Simulation summary

TiW6Ga (Amm2); r2SCAN meta-GGA; room-temperature resistivity 73.3 uOhm cm
Hf4Mo (R-3m); r2SCAN meta-GGA; room-temperature resistivity 37.5 uOhm cm
WPtRu (P4/nmm); r2SCAN meta-GGA (remark: doubtful); room-temperature resistivity 12.2 uOhm cm
Ba2NiCu (R3m), fixed Ba2PtCu cell; GGA-PBEsol; room-temperature resistivity 43.1 uOhm cm
Zr3CN2 (P-3m1); GGA-PBEsol; room-temperature resistivity 13.5 uOhm cm
Pd2CuZn6 (P-62m); GGA-PBEsol; room-temperature resistivity 7.5 uOhm cm
NbTi2Mo5 (I4/mmm), fixed NbW2Mo5 cell; r2SCAN meta-GGA; room-temperature resistivity 11.9 uOhm cm
Ti2NbPt (Fm-3m); r2SCAN meta-GGA; room-temperature resistivity 37.8 uOhm cm
Mg4PtCu (I422); GGA-PBEsol; room-temperature resistivity 7.1 uOhm cm
Sc2Hf3N4 (P-3m1); r2SCAN meta-GGA; room-temperature resistivity 55.0 uOhm cm
Nb2Mo3Al (R-3m); GGA-PBEsol; room-temperature resistivity 17.2 uOhm cm
TiTa3Nb4 (P4/mmm); GGA-PBEsol; room-temperature resistivity 29.9 uOhm cm
BaNiSn2Ge (I4mm); r2SCAN meta-GGA; room-temperature resistivity 26.2 uOhm cm
ZrNiCuAl (P63mc); GGA-PBEsol; room-temperature resistivity 40.0 uOhm cm
Ta5Rh (Cmmm); r2SCAN meta-GGA; room-temperature resistivity 17.6 uOhm cm
CaPtAs (P-6m2); GGA-PBEsol; room-temperature resistivity 26.2 uOhm cm
SrW2Si2C (P4/mmm); GGA-PBEsol; room-temperature resistivity 41.4 uOhm cm
Y3Au2Ag (P4/mmm); GGA-PBEsol; room-temperature resistivity 26.3 uOhm cm
TiMo2Nb3C3 (R3); GGA-PBEsol; room-temperature resistivity 34.9 uOhm cm
Ti2Rh6B (Fm-3m); GGA-PBEsol; room-temperature resistivity 16.1 uOhm cm
CsCl-type PdLi (Pm-3m); GGA-PBEsol; room-temperature resistivity 3.4 uOhm cm
W2B3 (Imm2); GGA-PBEsol; room-temperature resistivity 13.2 uOhm cm
HfTiNb6 (Cmmm); GGA-PBEsol (remark: doubtful); room-temperature resistivity 47.8 uOhm cm
LaMgPtGe2 (I-4m2), fixed SrMgPtGe2 cell; GGA-PBEsol; room-temperature resistivity 22.0 uOhm cm